Task: estimate the PET-OMAD-S (machine-learned potential) result for ZnSnAs₂ (space group No. 38).
Answer: shear sound speed (polycrystalline) 2.197 km s⁻¹ and Debye temperature from elastic constants 249.4 K
In experiments on ZnSnAs2 (I-42d), the transverse speed of sound is 2.49 km/s. In experiments on ZnSnAs2 (chalcopyrite, I-42d), the Debye temperature is 271 K (calorimetric, 0 K value, low-temperature specific heat).

Q: What does PBEsol give for Ga5PAs3Sb (space group Imm2)?
A: The shear sound speed (polycrystalline) is 2.824 km s⁻¹ and the Debye temperature from elastic constants is 327.0 K.

Task: estimate the r2SCAN result for Hg₃AsI₃ (space group No. 6).
Answer: shear sound speed (polycrystalline) 0.873 km s⁻¹ and Debye temperature from elastic constants 87.19 K

Q: What does PBEsol give for Ag₃TlHfS₄ (space group No. 215) (remark: doubtful: two programs disagree under PBEsol)?
A: The shear sound speed (polycrystalline) is 0.988 km s⁻¹ and the Debye temperature from elastic constants is 113.1 K.

Q: What does PBEsol give for Hf₂TaMn₃ (space group No. 166)?
A: The shear sound speed (polycrystalline) is 2.204 km s⁻¹ and the Debye temperature from elastic constants is 298.9 K.

Task: estimate the r2SCAN result for Al₆As₅Sb (space group No. 156).
Answer: shear sound speed (polycrystalline) 3.331 km s⁻¹ and Debye temperature from elastic constants 382.3 K

Task: estimate the r2SCAN result for Ti₅Fe₄Ir (space group No. 123) (remark: doubtful).
Answer: shear sound speed (polycrystalline) 3.032 km s⁻¹ and Debye temperature from elastic constants 411.8 K

Task: estimate the AM05 result for BaVO2H (space group P4/mmm).
Answer: shear sound speed (polycrystalline) 3.759 km s⁻¹ and Debye temperature from elastic constants 536.9 K

Task: estimate the PET-OMat-S+D3(BJ) (machine-learned potential) result for NaBe₂Zn₂P₃ (space group No. 160) (R3m ordering, 67% unlike pairs).
Answer: shear sound speed (polycrystalline) 3.246 km s⁻¹ and Debye temperature from elastic constants 426.8 K

Task: estimate the PBEsol result for ZrPdSi (space group No. 189).
Answer: shear sound speed (polycrystalline) 3.264 km s⁻¹ and Debye temperature from elastic constants 429.3 K

Task: estimate the PBEsol result for MgIr2CoC (space group P4/mmm).
Answer: shear sound speed (polycrystalline) 3.085 km s⁻¹ and Debye temperature from elastic constants 443.3 K

Q: What does PET-OMat-S (machine-learned potential) give for Fe₃PtPdNi₇ (space group No. 69) (Fmmm ordering, 100% unlike pairs)?
A: The shear sound speed (polycrystalline) is 2.966 km s⁻¹ and the Debye temperature from elastic constants is 429.7 K.

Task: estimate the PBEsol result for K₂PbHfSe₄ (space group No. 10).
Answer: shear sound speed (polycrystalline) 2.004 km s⁻¹ and Debye temperature from elastic constants 217.9 K

Task: estimate the r2SCAN result for Cs₂PdO₂ (space group No. 71) (in the unit cell of Rb₂PdO₂).
Answer: shear sound speed (polycrystalline) 2.337 km s⁻¹ and Debye temperature from elastic constants 297.7 K

Q: What does LDA give for Ba3PbO4 (space group Cmmm)?
A: The shear sound speed (polycrystalline) is 2.330 km s⁻¹ and the Debye temperature from elastic constants is 289.8 K.

Task: estimate the SevenNet-0 (machine-learned potential) result for SrAg₂SnS₃Se (space group No. 3).
Answer: shear sound speed (polycrystalline) 1.419 km s⁻¹ and Debye temperature from elastic constants 161.1 K